compound & space group & case & method & remark & result \\
\hline
LaRh$_2$ZnSi & P4/nmm & H$_\text{i}^{0}$ defect, 30-atom cell & r2SCAN & - & maximum host-atom displacement Δr$_{max}$ 0.157 Å \\
Cu$_2$SnSSe$_2$ & Cmc2$_1$ & (110)-oriented surface, 5.9 Å film & PET-OMat-S (machine-learned potential) & - & surface formation energy 0.29 J m-2 \\
FeCo$_3$Ni$_2$ & P3m1 & (11$\bar{2}$0)-oriented surface, 7.4 Å film & r2SCAN & - & density of states within about 0.2 eV of the Fermi energy 0.800 states/eV per atom; spin polarization around the Fermi energy -63.50 %; max. atomic spin moment m$_s$ 3.248 μB \\
NbRh5Si & P4/mmm & - & SOGGA & - & density of states within about 0.4 eV of the Fermi energy 0.749 states/eV per atom \\
ScPd$_4$As$_2$ & P4$_2$/mnm & Si$_\text{As}$ defect, 1 in 8 & r2SCAN-L & - & density of states within about 0.4 eV of the Fermi energy 0.577 states/eV per atom \\
Ir2Ni5Ga & Fmmm & - & optB86b-vdW & - & density of states within about 0.4 eV of the Fermi energy 1.358 states/eV per atom \\
Sn$_4$PtS$_{10}$ & C2/m & - & HSE06+D3(BJ) & doubtful: differences from other cells or methods may come from unequal k-meshes, smearings or other settings & calculated direct gap E$_g$,dir 2.338 eV \\
TiAu$_4$ & C2/m & Pd$_\text{Ti}$ defect, 1 in 6 & r2SCAN & - & energy of substitution 1.17 eV \\
LaScGeO$_5$ & C2/c & Zr$_\text{La}$ defect, 1 in 4 & r2SCAN & - & M$_{tot}$ per cell 1 μB; max. atomic spin moment m$_s$ 0.425 μB \\
La$_6$AlSb$_2$ & P$\bar{6}$2m & - & rMS-RPBEl & doubtful: it includes the strain energy of another functional's geometry & formation energy from the elements -0.69 eV/atom \\
CaAgCu4 & I-4m2 & - & SevenNet-0 (machine-learned potential) & - & isotropic shear modulus μ (Hill approximation) 31.59 GPa; E$_{Hill}$ 85.43 GPa; C$_{11}$ 132.2 GPa; C$_{12}$ 78.45 GPa; C$_{44}$ 35.20 GPa; Poisson's ratio from the Hill-averaged bulk and shear moduli 0.352 \\
Cu$_4$Ge$_2$S$_2$TeSe$_3$ & P1 & - & rMS-RPBEl & doubtful: it includes the strain energy of another functional's geometry & formation energy from the elements -0.12 eV/atom \\